Formula, Symmetry, System, Theory, Remark, Result
GeSiO(PO₄)₂, P1, -, r²SCAN, -, calculated density 2.95 g/cm³; signed distance to the hull of all other phases (positive above) -5 meV atom⁻¹; E_coh per atom 5.53 eV per atom
NdSbSe, Pnma, -, r2SCAN+rVV10, -, G 31 GPa; E 78 GPa
ZnSi2Se, R3m, -, r²SCAN, -, E_f -0.29 eV per atom
tantalum niobium telluride Ta₇Nb₁₁Te₂₄, Pm, -, r²SCAN, -, "transport spin polarization (negative if minority spins dominate) 0.00 %; smallest principal plasma frequency 0.45 eV; maximum ω_p along any direction with the r2SCAN meta-GGA 2.94 eV; product of bulk resistivity and electron mean free path 44.4 10⁻¹⁶ Ω m²; best-axis resistivity scaling figure of merit ρ_0 × λ 15.9 10⁻¹⁶ Ω m²; resistivity × electron MFP, worst axis 465.2 10⁻¹⁶ Ω m²"
zinc chromium selenide ZnCrSe₂, P-4m2, -, HSEsol, the magnetic order is undecided, magnetization M 1.00 μB per atom
AgZnBeAlSe₄, I-4, -, HSE06, -, E_f -0.81 eV per atom
mercury arsenide HgAs₂, P4₃2₁2, -, "AMSET without the carriers' screening of phonons (r2SCAN's bands fitted to HSE06's, with spin-orbit coupling)", -, "AMSET-predicted Seebeck coefficient α at 900 K for 10¹⁹ cm⁻³ electron doping -352 μV K⁻¹; 1/τ_POP (electrons, pure crystal, 900 K) 65.1 per ps"
Ca₂AgAuTi₄O₁₂, P4₂/nmc, -, r²SCAN, -, theoretical energy gap 0.40 eV
cadmium vanadium oxide CdV₄O₁₁, C2/m, (20-1) surface, r²SCAN, -, E_surf 0.37 J/m^2
sodium strontium chloride NaSrCl₄, I4₁/amd, -, "r2SCAN, from the Fermi surface", -, average Drude plasma frequency 1.85 eV
Cu₃Ga intermetallic, P6₃/mmc, (0001) surface, r²SCAN, -, E_surf 1.30 J/m^2
lithium hafnium sulfide LiHf₂S₄, Fd-3m, -, r2SCAN+rVV10, -, magnetization M 0.00 μB per atom
PdBi2, Fm-3m, -, r2SCAN+rVV10, -, G 23 GPa; E 62 GPa
MgCd₃Ge₂Te₃Se₃, R3m, -, r2SCAN+rVV10, -, E_f -0.56 eV per atom
La2TiIr4Si3, P-4m2, (112) surface, r²SCAN, -, work function φ 3.86 eV
TlSb₂O₆, P-31m, -, "a sum over the Fermi surface (r2SCAN on LDA's structure, without spin-orbit coupling)", -, average Drude plasma frequency 2.66 eV; smallest principal plasma frequency 2.50 eV; largest principal value of the plasma frequency tensor 2.95 eV; plasma frequency along the a axis 2.50 eV; plasma frequency ω_p along b 2.50 eV; plasma energy along the c direction 2.95 eV
Zn2SiO4, Pnma, -, r²SCAN, -, clamped-ion dielectric permittivity ε(∞) 3.40; frequency of the lowest-lying optic mode at the zone centre -20 cm^-1; highest Γ-point phonon frequency including LO–TO splitting 1036 cm^-1
Sb5Se8, F-43m, (311) surface, r2SCAN+rVV10, -, E_surf 0.20 J/m^2
SrGeSF, R-3m, -, r2SCAN+rVV10, -, magnetization M 0.00 μB per atom
Re₈CuBe₅ intermetallic, P4/mmm, -, "r2SCAN, with independent particles", -, extinction coefficient k of the film at 365 nm 3.06; film refractive index at 365 nm 3.97
indium vanadium oxide InV₃O₉, P2₁/m, -, r2SCAN+U, -, bulk elastic modulus 100 GPa
Zn₂In₂RhVO₉, C222₁, -, HSE06, -, theoretical minimum direct band gap 2.67 eV; calculated density 6.42 g/cm³; signed distance to the hull of all other phases (positive above) 37 meV atom⁻¹
Cs₃Y₂ScSe₃S₃, Cm, -, HSE06, -, theoretical energy gap 2.68 eV
cesium thallium tin sulfide CsTl₃Sn₄S₆, P2₁, -, r²SCAN, -, magnetization M 0.00 μB per atom
LuHfPt₂Sn₂ intermetallic, I-42d, -, r²SCAN, -, magnetization M 0.00 μB per atom
KMoF4, P21/c, -, HSE06, -, theoretical minimum direct band gap 4.01 eV
tantalum beryllium carbide Ta₄Be₂C₅, P-3m1, -, r²SCAN, -, volume per atom 10.0 A^3/atom
barium palladium hafnium oxide BaPd₃Hf₄O₁₂, Im-3, (110) surface, r2SCAN+rVV10, -, E_surf 1.60 J/m^2
Si₃(BO₃)₄, I-43d, temperature: 300, r²SCAN, -, c-axis lattice thermal conductivity at 300 K from the Boltzmann transport equation with r2SCAN 1.21 W m-1 K-1
bismuth magnesium oxide BiMg₃₅O₃₆, I4/mmm, -, r²SCAN, -, calculated density 3.93 g/cm³; signed distance to the hull of all other phases (positive above) 88 meV atom⁻¹; E_coh per atom 5.12 eV per atom; D(E_F) 0.15 per eV per atom
gallium aluminum titanium oxide GaAlTiO₅, Amm2, -, r²SCAN, -, bulk elastic modulus 197 GPa
CsNbO₂F₂, Amm2, -, r²SCAN, -, magnetization M 0.00 μB per atom